DFT results

Ga3WHf2 [R-3m]
functional: r2SCAN+SOC
density of electronic states g(E) within roughly 0.4 eV on either side of the Fermi level: 0.469 states/eV per atom

ordered MoS1.75Te0.25 [P3m1]
functional: HSE06+D3(BJ)
computed widest band gap in the vicinity of the Fermi level: 0.467 eV
computed energy gap between occupied and unoccupied states: 0.467 eV

Ti3Si [Pm-3n], Hf substituting for Ti, 1 in 24
functional: vdW-DF-C09
density of electronic states g(E) within roughly 0.4 eV on either side of the Fermi level: 1.394 states/eV per atom

Ta3SiGe4 [P-43m]
functional: r2SCAN
mass density: 7.412 g/cc
average nearest-neighbor distance ⟨d_NN⟩: 2.457 Å
a: 5.779 Å
average bond length from Si to its 4 closest atoms: 2.411 Å
average bond length from Ta to its 4 closest atoms: 2.534 Å

Al6Ta [I4/mmm]
functional: r2SCAN+SOC
computed E_g: 0.0 eV

MgIn2SeSTe2 [P1]
functional: PET-OMat-S (machine-learned potential)
speed of sound (shear waves, polycrystal): 1.763 km s⁻¹
Debye characteristic temperature from elastic data: 182.9 K

Zn3AgAu4Sr2 [C222]
functional: r2SCAN
a: 6.546 Å
lattice constant b: 6.570 Å
c: 10.14 Å

LaFe2Si, (11-20) film, about 8 Å thick (on the ordered crystal's own axes), with Mn for the outermost Fe
functional: HSE06
density of electronic states g(E) within roughly 0.2 eV on either side of the Fermi level: 0.394 states/eV per atom
spin polarisation near the Fermi level: -15.90 %
maximum local spin moment: 3.715 μB

Cu2Mg5Ca(010) [Immm], 8.2 Å thick film
functional: r2SCAN+rVV10
E_vac − E_F: 3.4 eV

Cu5ScY4 [P4/mmm]
functional: MACE-MPA-0 (machine-learned potential)
remark: without LO-TO splitting
highest-frequency Γ mode without LO–TO splitting: 172 cm^-1

WMnPd14 [P4/mmm], neutral Pd vacancy (site 2 of 5), 32-atom cell, from the pure elements
functional: PBEsol
formation energy E_f: 1.6 eV

Ni8Ta5(10-11) [R-3m], 12.2 Å thick film
functional: vdW-DF3-opt2
remark: doubtful: it includes the strain energy of another functional's geometry
surface energy: 2.8 J/m²